Calculations on SnGe₁₁Si₄ (P1, triclinic) with GGA-PBEsol yield a density of states within about 0.4 eV of the Fermi level of 0.077 states/eV per atom.
Calculations on Zr₈Zn₃CdO₂ (P1, triclinic) with r2SCAN meta-GGA yield a density of states within about 0.4 eV of the Fermi level of 0.716 states/eV per atom and an energy of mixing from Zr4Zn2O and Zr4Cd2O in the C2/m structure of 13.69 meV/atom.
With optPBE-vdW, we obtain for substitutional O on the N site (O_{N}) (next to 1 Al) in In₃AlN₃P (P3m1, trigonal) (1 of 12 replaced) a density of states within about 0.4 eV of the Fermi level of 0.116 states/eV per atom.
With r2SCAN meta-GGA, we obtain for a neutral O vacancy (V_{O}) (site 1 of 8) in HfNb₂TiO₈ (Pm, monoclinic) (relative to the pure elements, supercell of 24 atoms) a defect formation energy of 5.64 eV.
Calculations on Fe₂Co₃Ge (101̄0) (P3̄m1, trigonal) (10.3-Å-thick slab) with HSE06 hybrid DFT yield a density of states within about 0.2 eV of the Fermi level of 0.173 states/eV per atom, a spin polarisation near the Fermi level of 28.96 % and a largest spin moment on one atom of 3.312 μB.
Calculations on substitutional Pb on the Bi site (Pb_{Bi}) in PtPd₄Bi (C2/m, monoclinic) (1 of 6 replaced) with HSE06 hybrid DFT (remark: doubtful: it includes the strain energy of another functional's geometry) yield a substitution energy of 0.02 eV.
Calculations on substitutional Ge on the Sn site (Ge_{Sn}) in AgGaSn₂ (P4/mmm, tetragonal) (x_Ge = 5%) with HSE06 hybrid DFT (remark: doubtful) yield a density of states within about 0.4 eV of the Fermi level of 0.317 states/eV per atom.
Calculations on TiMo₂ (110) (I4/mmm, tetragonal) (11.0-Å-thick slab) with MACE-MPA-0 (machine-learned potential) yield a surface energy of 2.58 J/m2.
Calculations on a sheet of GeI2 (R-3m) (3 layers) with r2SCAN+rVV10 yield a hole mass (harmonic mean over directions) of 1.254 m_e.
With PBEsol+U, we obtain for the (110) surface of Fe2HfF8 (I-42m) (3.5 Å film) a net moment of 0.73 μB/atom.
With GGA-PBEsol, we obtain for Nb₂BAs (112̄0) (P6₃/mmc, hexagonal) (6.7-Å-thick slab) a surface energy of 2.91 J/m2.
Calculations on Ba₂PtNi (112̄0) (R3m, rhombohedral) (8.6-Å-thick slab) with DFT-LDA yield a density of states within about 0.2 eV of the Fermi level of 0.855 states/eV per atom.